Simulation summary

DFT (LDA) run on Mg2IrCu3 (space group R-3m), neutral Mg-on-Ir antisite, 24-atom cell finished: electronic density of states near the Fermi level (within about 0.4 eV) = 0.361 states/eV per atom
DFT (r2SCAN) run on Mg4Sc5Al (space group P4/mmm), (110) surface, 7.4 Å film finished: WF = 3.9 eV
r2SCAN+rVV10 run on monoclinic Sc₈C₂N₃ (space group C2/m) (remark: doubtful: the average over energy may be far from the value at the Fermi level itself, and can even change the other way) finished: electronic density of states near the Fermi level (within about 0.4 eV) = 0.407 states/eV per atom
HISS run on rhombohedral potassium tribromide (KBr₃) (space group R-3m), (10-10)-oriented surface, 10.7 Å slab finished: calculated minimum direct band gap = 3.532 eV